DFT-r2SCAN run on InGa4Al2As7 (R3m) finished: unit-cell edge length a = 4.054 angstrom, c = 69.60 angstrom
SevenNet-l3i5 (machine-learned potential) run on Hf2Ni2Sn (P42/mnm, no. 136) finished: ΔEf = -0.6 eV per atom
DFT-r2SCAN run on RhCo2Ni (P4mm, no. 99), neutral vacant Rh site, 32-atom cell finished: average outward breathing displacement of the defect's nearest neighbours = -0.042 angstrom, largest displacement of a host atom = 0.122 angstrom
DFT-PBEsol run on Ca2TiNi3As4 (C222, no. 21), Sn dopant on an As site (site 2 of 3), 1 in 12 finished: substitution energy = 0.8 eV
r²SCAN+SOC run on CaLaPt4In2 (P-6m2) (remark: doubtful: it includes the strain energy of another functional's geometry) finished: ΔEf = -0.9 eV per atom
DFT-HSE06 run on Ru3RhAl4 (P4/mmm, no. 123), (110) facet, 4.2 Å film finished: DOS within ~0.2 eV of EF = 0.496 states/eV per atom
HSE06+D3(BJ) run on tin sesquiselenide (P-3m1, no. 164), isolated sheet, 1 layer finished: calculated E_gap = 0.0 eV
DFT-HSE06 run on Ca2Zn7In (C222, no. 21) finished: DOS within ~0.4 eV of EF = 0.361 states/eV per atom